Simulation summary

Calculations on a neutral Zr vacancy in Be17Zr2 in R-3m (38-atom cell, Be-rich) with r²SCAN yield a formation enthalpy of 2.7 eV.
Calculations on a neutral F vacancy (1-fold site) in Pb7F12Cl2 in P-6 (42-atom cell, from the pure elements) with SevenNet-l3i5 (machine-learned potential) yield a formation enthalpy of 3.7 eV.
With HSE06, we obtain for neutral Al on the Sb site in tetragonal ordered AlP₀.₈Sb₀.₂ in I-4, #82 (40-atom cell, from the pure elements) a formation enthalpy of 3.3 eV.
Calculations on a neutral N vacancy defect (site 5 of 6) in trigonal HfTi₄NbN₆ in P3m1, #156 (48-atom cell, from the pure elements) with r²SCAN+SOC (remark: doubtful: it includes the strain energy of another functional's geometry) yield a formation enthalpy of 2.2 eV.